{"formula": "orthorhombic FeZn3O4", "sg": "Pmn21, No. 31", "xc": "PBE+U", "magnetic moment [μB per atom]": 0.5}
{"formula": "orthorhombic In3B5C", "sg": "Amm2, No. 38", "xc": "revPBE", "remark": "doubtful: it includes the strain energy of another functional's geometry", "formation energy [eV per atom]": 0.4}
{"formula": "cinnabar HgTe", "case": "(0001)-plane biaxial strain: +1.5%", "lab value": "unstrained HgTe (zincblende, F-43m): band gap = 0.0 eV (298 K, zero-gap, direct)", "xc": "GW (G0W0@PBE)", "theoretical smallest direct gap [eV]": 0.820}
{"formula": "hexagonal Y3Co13B2", "sg": "P6/mmm, No. 191", "xc": "PBE", "volume [Å³ per atom]": 13}
{"formula": "MgCdZn4O6", "sg": "Cm", "xc": "SevenNet-l3i5+D3(BJ) (machine-learned potential)", "formation energy [eV per atom]": -1.6}
{"formula": "cubic ordered Al0.75Ga0.25Bi", "sg": "P-43m, No. 215", "xc": "PBEsol", "volume [Å³ per atom]": 32}
{"formula": "antifluorite Li2Te", "case": "P = 0.5 GPa", "xc": "GW (G0W0@PBE)", "theoretical smallest direct gap [eV]": 4.637}
{"formula": "orthorhombic CoFeB", "sg": "Ima2, No. 46", "case": "(001)-plane biaxial strain: +0.8%", "xc": "PBEsol", "longest distance from B to its first shell of neighbours [Å]": 2.148, "strain normal to the (001) plane [%]": -0.660}